chalcopyrite CdGeP2(110) slab (I-42d, tetragonal), 6.1-Å-thick slab
functional: PET-OMat-S (machine-learned potential)
surface energy σ: 0.6 J/m^2

NbWS2Se2 (P3m1, trigonal), Sb substituting for Nb, site fraction 1/4
functional: SCAN
remark: doubtful: it includes the strain energy of another functional's geometry
substitution energy E_sub: 4.6 eV

Hf3TiSe8 (P2/m), neutral Hf vacancy (site 3 of 3), 24-atom cell, from the pure elements
functional: PBE+D3(BJ)
remark: doubtful
defect formation energy: 6.8 eV

TiCd (P4/nmm), (100) surface, 8.6 Å film
functional: DFT (PBE)
work function: 3.4 eV

Ga3AlAs4 (Amm2), neutral As interstitial, 32-atom cell, from the pure elements
functional: DFT (PBE)
remark: doubtful: it includes the strain energy of another functional's geometry
defect formation energy: 3.6 eV

Sn2SSe3 (P3m1, trigonal), neutral vacant Se site (site 1 of 3), cell size N_atoms = 24
functional: PBE+D3(BJ)
average outward displacement of the defect's nearest neighbors: 0.018 Å
displacement d_max of the most displaced host atom: 0.619 Å

GaTeCl (Pnnm, orthorhombic), nanosheet, 3-layer
functional: PBE+D3(BJ)
theoretical electronic band gap: 2.2 eV

rock-salt GeC (Fm-3m, cubic)
functional: WC
remark: doubtful
DOS within ~0.4 eV of E_F: 0.369 states/eV per atom

Ta2WMo (C2/m, monoclinic)
functional: DFT (PBE)
DOS within ~0.4 eV of E_F: 0.699 states/eV per atom

PbSi3CGe3 (Cm), (010) surface, 7.7 Å film
functional: DFT-LDA
remark: doubtful: it includes the strain energy of another functional's geometry
surface energy σ: 0.9 J/m^2

In2PSb (R3m), neutral In vacancy (next to 1 P and 3 Sb), 32-atom cell, from the pure elements
functional: DFT (PBEsol)
defect formation energy: 1.7 eV

ZrTaC2(11-20) slab (R-3m, rhombohedral), 9.6-Å-thick slab
functional: DFT (PBEsol)
average nearest-neighbor distance ⟨d_NN⟩: 2.169 Å
film thickness (nucleus to nucleus): 7.949 Å
minimum interatomic distance: 2.063 Å

AlGaO3 (R32, rhombohedral)
functional: DFT (PBEsol)
unit-cell edge length a: 4.894 Å
c: 13.23 Å

zinc-blende SnC(110) slab (F-43m, cubic), H-terminated 10.7 Å slab
functional: HSE06@PBE
ionization energy: 4.9 eV

LiAgCl2 (I4_1/amd, tetragonal), Ni substituting for Ag, site fraction 1/8
functional: DFT-LDA
theoretical widest gap in the density of states around E_F: 0.328 eV
theoretical occupied-unoccupied gap: 0.000 eV

FeCoSi4 (R-3m)
functional: DFT (PBEsol)
E_f: -0.5 eV atom⁻¹